Within TM, the Ta-Ti-Nb-Mo compound TaTiNbMo₃ [P2₁/m, #11] (remark: doubtful: it includes the strain energy of another functional's geometry) is found to have an energy relative to the P2/m order of -5.424 meV/atom.